Calculated properties

Compound & Space group & System & Theory & Result \\
\hline
rhodium aluminide & Pm-3m, #221 & Nb diffusion by exchange with a vacancy, substituting for Al, as a complex with a vacant Al site & r2SCAN & Bader charge of Nb (in the lowest state) 1.43 e; magnetic moment of Nb (in the lowest state) 0 μB; relaxation volume (in the lowest state) 0.8 Å³; shortest Nb-Rh distance (in the lowest state) 2.57 Å; shortest Nb-Al distance (in the lowest state) 3.00 Å \\
cobalt disilicide & Fm-3m, #225 & migration of the Nb interstitial & r2SCAN & Bader charge of Nb (in the lowest state) 1.01 e; magnetic moment of Nb (in the lowest state) 0 μB; relaxation volume (in the lowest state) 17.4 Å³; shortest Nb-Si distance (in the lowest state) 2.51 Å; shortest Nb-Co distance (in the lowest state) 2.64 Å \\